Simulation summary

[LDA] rutile TiO₂/ZrO₂ (110) superlattice, (m, n) = (2, 2) cation layers, stress σ = 0, SG P1̄, ideal rutile basis, a ≤ b (remark: the same calculation in r2SCAN+rVV10 missed its lab check; undoped rutile TiO2 comes out much too soft): soft-mode frequency along a = 171 cm-1, soft-mode frequency along b = 155 cm-1, soft-mode frequency along c = 85 cm-1, soft-mode share of the ionic permittivity along a = 0.46, soft-mode share of the ionic permittivity along b = 0.10, soft-mode share of the ionic permittivity along c = 0.27
[LDA] perovskite SrHfO3 with 1 Ga for Hf and 1 F for O in 8 formula units, lowest arrangement found, stress-free, space group P1, pseudocubic axes a ≤ b ≤ c (remark: the same calculation in r2SCAN+rVV10 missed its lab check): soft-mode frequency along a = 200 cm-1, soft-mode frequency along b = 203 cm-1, soft-mode frequency along c = 189 cm-1, soft-mode share of the ionic permittivity along a = 0.11, soft-mode share of the ionic permittivity along b = 0.10, soft-mode share of the ionic permittivity along c = 0.16
[r²SCAN+rVV10] Ruddlesden-Popper Sr3Ti2O7, (001) film clamped to the lattice of SrMoO3, space group Fmm2, the ideal Ruddlesden-Popper cell's axes a ≤ b (remark: this method missed its lab check; functionals give different space groups; the cell is polar, so this may be a frozen ferroelectric's response; r2SCAN+rVV10 missed a lab check of how strain shifts anatase's soft mode): soft-mode frequency along a = 81 cm-1, soft-mode frequency along b = 81 cm-1, soft-mode frequency along c = 197 cm-1, soft-mode share of the ionic permittivity along a = 0.52, soft-mode share of the ionic permittivity along b = 0.52, soft-mode share of the ionic permittivity along c = 0.19
[LDA] perovskite PbHfO3, stress-free, space group R3c, pseudocubic axes a ≤ b ≤ c (remark: the same calculation in r2SCAN+rVV10 missed its lab check; the cell is polar, so this may be a frozen ferroelectric's response): soft-mode frequency along a = 58 cm-1, soft-mode frequency along b = 58 cm-1, soft-mode frequency along c = 58 cm-1, soft-mode share of the ionic permittivity along a = 0.22, soft-mode share of the ionic permittivity along b = 0.22, soft-mode share of the ionic permittivity along c = 0.30
[PBEsol] perovskite-type SrTiO₃ in which calcium replaces 4 of the strontium atoms in 8 formula units, one quasi-random cell, (001) film clamped to the lattice of SrMoO3, space group Pm, pseudocubic axes a ≤ b (remark: the same calculation in r2SCAN+rVV10 missed its lab check; the perovskite cell's tilts and polarity may come from its cation order; for one orientation of the dopants; the cell is polar, so this may be a frozen ferroelectric's response; r2SCAN+rVV10 missed a lab check of how strain shifts anatase's soft mode; omits the quantum motion that keeps real SrTiO3 non-polar): soft-mode frequency along a = 120 cm-1, soft-mode frequency along b = 70 cm-1, soft-mode frequency along c = 104 cm-1, soft-mode share of the ionic permittivity along a = 0.10, soft-mode share of the ionic permittivity along b = 0.38, soft-mode share of the ionic permittivity along c = 0.19
[PBEsol] perovskite SrTiO3, (111) film at +3% biaxial strain, space group Cc, pseudocubic axes a ≤ b ≤ c (remark: the same calculation in r2SCAN+rVV10 missed its lab check; the cell is polar, so this may be a frozen ferroelectric's response; r2SCAN+rVV10 missed a lab check of how strain shifts anatase's soft mode; omits the quantum motion that keeps real SrTiO3 non-polar): soft-mode frequency along a = 47 cm-1, soft-mode frequency along b = 54 cm-1, soft-mode frequency along c = 54 cm-1, soft-mode share of the ionic permittivity along a = 0.12, soft-mode share of the ionic permittivity along b = 0.31, soft-mode share of the ionic permittivity along c = 0.32
[r²SCAN+rVV10] perovskite SrTiO3 with 4 Ba for Sr in 8 formula units, one quasi-random cell, (001) film at +2% biaxial strain, space group Ama2, pseudocubic axes a ≤ b (remark: this method missed its lab check; for one orientation of the dopants; the cell is polar, so this may be a frozen ferroelectric's response; r2SCAN+rVV10 missed a lab check of how strain shifts anatase's soft mode; omits the quantum motion that keeps real SrTiO3 non-polar): soft-mode frequency along a = 147 cm-1, soft-mode frequency along b = 147 cm-1, soft-mode frequency along c = 145 cm-1, soft-mode share of the ionic permittivity along a = 0.15, soft-mode share of the ionic permittivity along b = 0.15, soft-mode share of the ionic permittivity along c = 0.25
[r²SCAN+rVV10] rutile-structured TiO₂ with Al-for-Ti and F-for-O substitutions (1 and 1, respectively, per 8-f.u. supercell), (110) layer lattice-matched by strain to RuO₂, lowest in energy of the arrangements tried, Cm space group, parent rutile cell axes with a ≤ b (remark: this method missed its lab check; the cell is polar, so this may be a frozen ferroelectric's response; r2SCAN+rVV10 missed a lab check of how strain shifts anatase's soft mode; undoped rutile TiO2 comes out much too soft): soft-mode frequency along a = 65 cm-1, soft-mode frequency along b = 65 cm-1, soft-mode frequency along c = 65 cm-1, soft-mode share of the ionic permittivity along a = 0.22, soft-mode share of the ionic permittivity along b = 0.22, soft-mode share of the ionic permittivity along c = 0.11
[LDA] anatase-type TiO₂, (112) film, -3% epitaxial strain, C2/c phase, ideal anatase axes, a ≤ b (remark: the same calculation in r2SCAN+rVV10 missed its lab check; r2SCAN+rVV10 missed a lab check of how strain shifts anatase's soft mode): soft-mode frequency along a = 238 cm-1, soft-mode frequency along b = 238 cm-1, soft-mode frequency along c = 363 cm-1, soft-mode share of the ionic permittivity along a = 0.44, soft-mode share of the ionic permittivity along b = 0.44, soft-mode share of the ionic permittivity along c = 0.94
[LDA] perovskite-type SrTiO₃, (001)-oriented film fully strained on SrRuO₃, P1 symmetry, pseudocubic axes a ≤ b (remark: the same calculation in r2SCAN+rVV10 missed its lab check; functionals disagree on how polar it is; the cell is polar, so this may be a frozen ferroelectric's response; its symmetry isn't settled; r2SCAN+rVV10 missed a lab check of how strain shifts anatase's soft mode; omits the quantum motion that keeps real SrTiO3 non-polar): soft-mode frequency along a = 18 cm-1, soft-mode frequency along b = 18 cm-1, soft-mode frequency along c = 72 cm-1, soft-mode share of the ionic permittivity along a = 0.21, soft-mode share of the ionic permittivity along b = 0.23, soft-mode share of the ionic permittivity along c = 0.54
[LDA] TiO₂ (anatase, 8 f.u.) with 2 of the Ti sites occupied by Al and 1 of the O sites vacant, stress-free P1̄ cell, most stable atomic arrangement found, axes from the ideal anatase unit cell (a ≤ b) (remark: the same calculation in r2SCAN+rVV10 missed its lab check; the anatase cell is partly reconstructed; a lower form of the anatase cell exists; its symmetry isn't settled): soft-mode frequency along a = 17 cm-1, soft-mode frequency along b = 126 cm-1, soft-mode frequency along c = 91 cm-1, soft-mode share of the ionic permittivity along a = 0.11, soft-mode share of the ionic permittivity along b = 0.12, soft-mode share of the ionic permittivity along c = 0.12
[LDA] rock-salt MgO with 8 Be for Mg in 16 formula units, one quasi-random cell, stress-free, space group P1, pseudocubic axes a ≤ b ≤ c (remark: the same calculation in r2SCAN+rVV10 missed its lab check; the rock-salt cell is probably only metastable): soft-mode frequency along a = 114 cm-1, soft-mode frequency along b = 114 cm-1, soft-mode frequency along c = 120 cm-1, soft-mode share of the ionic permittivity along a = 0.40, soft-mode share of the ionic permittivity along b = 0.07, soft-mode share of the ionic permittivity along c = 0.11